| Compound | System | Method | Remark | Energy measured from the polar state [meV per 10-atom cell] | Magnitude of the electrostatic potential step across it [V] | Vertical distance between the topmost and bottommost atoms [Å] |
|---|---|---|---|---|---|---|
| single-layer CuInP2S6 with the CuInP2S6 structure | lowest form kept from a search in a 1×2 cell, on the polar form's lattice, space group P21 | r²SCAN+rVV10 | not checked against measurements; only roughly relaxed, and may have returned to the polar or another known form | -37 | 0.000 | 3.66 |